film of Cs₂PtCl₆(111) on Rb₂PtCl₆(111) by r2SCAN+rVV10 with HSE06 band edges => valence band offset of Cs₂PtCl₆ with respect to Rb₂PtCl₆ -0.0553 eV, conduction band offset of Cs₂PtCl₆ with respect to Rb₂PtCl₆ 0.0841 eV
Ru(0001)/Hf-terminated SrHfO₃(010) (orthorhombic perovskite type) interface by r2SCAN+rVV10 with HSE06 band edges => Schottky barrier Φn 2.55 eV